First-principles data

HSE06 predicts that SrIr2In2(100) (space group I4/mmm, #139) (4.5 Å thick) (remark: doubtful) has a density of states within about 0.2 eV of the Fermi energy of 0.473 states/eV per atom.
HSE06 predicts that Be2In4SiGeN8 (space group Amm2, #38) has a V/N of 11.9 Å³/atom.
r2SCAN gives Cl substituting for S in Mg4STe3 (space group Pmm2) (1 in 4) a ΔE_sub of 1.59 eV.
r²SCAN+rVV10 gives the neutral Cl vacancy in Cs2MoCl4I2 (space group I4/mmm, #139) (36-atom supercell, referenced to the pure elements) (remark: doubtful: it includes the strain energy of another functional's geometry) a ΔEf of 1.89 eV.
r2SCAN predicts that SrMnRhGe2(100) (space group I-4m2, #119) (8.2 Å thick) has a computed electronic band gap of 0.00 eV.
SOGGA11 gives an As-for-Ge substitution (5-fold site) in URh2Ge2 (space group Cmme, #67) (substituted fraction x = 1/12) (remark: not the ground state) a density of states within about 0.4 eV of the Fermi energy of 1.616 states/eV per atom, a spin polarisation of the electronic states near the Fermi level of 58.74 %, a net spin magnetization integrated over the cell of 9.356 Bohr magnetons and a maximum site-projected spin moment of 1.683 Bohr magnetons.
HISS+SOC predicts that a (010) film of SrYAuSe3 (about 8 Å thick (on the ordered crystal's own axes), with S for the outermost Se) has a computed smallest direct gap of 3.189 eV.
HSE06 gives Ta6Zn7(10-11) (space group R-3m, #166) (4.3 Å thick) (remark: doubtful: it includes the strain energy of another functional's geometry) an E_surf of 2.40 J m⁻².
r2SCAN predicts that a Cd-for-In substitution (next to 8 In and 4 Y) in YScIn6 (space group P4/mmm, #123) (substituted fraction x = 1/24) has a density of states within about 0.4 eV of the Fermi energy of 0.405 states/eV per atom.
HSE06 predicts that Li2BaGeO4(100) (space group I-42m, #121) (8.1 Å thick) has an average nearest-neighbour interatomic distance of 1.916 angstrom, a film thickness measured between the outermost atomic centers of 7.120 angstrom and a shortest interatomic contact of 1.743 angstrom.
r2SCAN predicts that Ga8P3As5 (space group Cm, #8) has a lattice parameter a of 25.88 angstrom, a b lattice parameter of 3.951 angstrom and a lattice parameter c of 6.838 angstrom.
r2SCAN gives a neutral Pt-on-Ga antisite (5-fold site) in SrPtGa6 (space group P4/mmm, #123) (32-atom supercell, referenced to the pure elements) a ΔEf of -1.30 eV.